DFT results

Within ωB97M-V/SMD//B3LYP-D4, H2O2 + F⁻ (aq) oxidation of the Si–C bond of the SiC or SiCO cluster model SiF3–CH2SiH3 (extra explicit H2O: 3, etchant: 1 M and preassociated, oxidation: multistep) (remark: this method missed its lab check; no saddle was found, so a constrained structure stands in for it) is found to have an electronic energy of the first transition state relative to the separated reactants (Si-F forms) of -24.6 kJ/mol.

the aqueous cleavage of the Si-Si bond of SiF3-SiH2SiH3 (a cluster model of silicon) by HF2⁻ (3 further explicit waters, etchant at 1 mol/L, associative path) was studied in ωB97M-V/SMD//B3LYP-D4 (remark: this method missed its lab check; no saddle was found, so a constrained structure stands in for it), where its electronic energy of the first transition state relative to the separated reactants (Si-F forms) equals -30.2 kJ/mol.

Within ωB97M-V/SMD//B3LYP-D4, F⁻-induced Ga–O bond scission in the Ga2O3 model cluster Ga(OH)2(H2O)-OGa(OH)2(H2O) in water (microsolvated by 3 extra waters, 1 mol/L etchant, metal binds the entering ligand first) (remark: this method missed its lab check; includes the metal's uptake of water; the metal may hold too few waters; forms with a further bridge, which can be much lower, were left out) is found to have an electronic energy of the first transition state relative to the separated reactants (Ga-F forms) of -83.1 kJ/mol.

the aqueous cleavage of the Si-O bond of SiF3-OSiH3 (a cluster model of SiO2) by OH⁻ (2 further explicit waters, etchant at 1 mol/L, associative path) was studied in ωB97M-V/SMD//B3LYP-D4 (remark: this method missed its lab check; no saddle was found, so a constrained structure stands in for it), where its electronic energy of the first transition state relative to the separated reactants (Si-O forms and H transfer) equals -22.0 kJ/mol.

the aqueous cleavage of the In-O bond of In(OH)2(H2O)-OZn(OH)(H2O)2 (a cluster model of an oxide of In, Ga, Zn or Sn, such as IGZO or ITO) by HF (3 further explicit waters, etchant at 1 mol/L, a path on which the metal first binds the new group) was studied in ωB97M-V/SMD//B3LYP-D4 (remark: this method missed its lab check; includes the metal's uptake of water; the metal may hold too few waters; forms with a further bridge, which can be much lower, were left out), where its electronic energy of the first transition state relative to the separated reactants (In-F forms) equals -93.7 kJ/mol, its electronic energy of the intermediate relative to the separated reactants (with the bond whole and a new group other than water on the metal) equals -114.0 kJ/mol and its electronic energy of the second transition state relative to the separated reactants (In-O breaks) equals -78.1 kJ/mol.

Within ωB97M-V/SMD//B3LYP-D4, the aqueous cleavage of the Ge-Ge bond of GeH-Ge at a corner of a ten-atom cage cut from germanium and capped with H, as on a (111) face (a cluster model of germanium) by F⁻ (3 additional explicit water molecules, 1 M etchant, direct pathway without adduct formation) (remark: this method missed its lab check; no saddle was found, so a constrained structure stands in for it) is found to have an electronic energy of the first transition state relative to the separated reactants (Ge-F forms and Ge-Ge breaks) of 79.2 kJ/mol.

Within ωB97M-V/SMD//B3LYP-D4, the aqueous cleavage of the Si-Si bond of SiH2F-SiH3 (a cluster model of silicon) by F⁻ with NH4⁺ (3 further explicit waters, etchant at 1 mol/L, its parts already together, associative path) (remark: this method missed its lab check; no saddle was found, so a constrained structure stands in for it) is found to have an electronic energy of the first transition state relative to the separated reactants (Si-F forms) of -21.6 kJ/mol.

Within ωB97M-V/SMD//B3LYP-D4, the aqueous cleavage of the Si-O bond of SiF3-OSiH3 (a cluster model of SiO2) by F⁻ (1 further explicit water, etchant at 1 mol/L, associative path) (remark: this method missed its lab check; no saddle was found, so a constrained structure stands in for it; with so few waters the separated reactants lie too high, so the etchant seems too reactive) is found to have an electronic energy of the first transition state relative to the separated reactants (Si-O forms and H transfer) of -16.1 kJ/mol.